Simulation summary

With HSE06+D3(BJ), we obtain for CuAu-type InGaP$_2$ a computed band gap of 1.6 eV. As measured, InGaP2 (phase not stated) has a band gap of 1.83 eV (p-type). Calculations on a sheet of In2SeS (-1.5% biaxial strain in its plane) with DFT (PBE) (remark: doubtful) yield a hole mass (harmonic mean over directions) of 4.183 m_e. With r2SCAN meta-GGA, we obtain for cubic LiPb (Fd$\bar{3}$m) a density of states within about 0.2 eV of the Fermi level of 0.393 states/eV per atom and a mean Fermi velocity of 6.524 10⁵ m/s. Calculations on tetragonal ZrHfO$_4$ (P$\bar{4}$m2) (+2% isotropic strain within the (001) plane) with r²SCAN+rVV10 yield a computed smallest direct gap of 4.484 eV.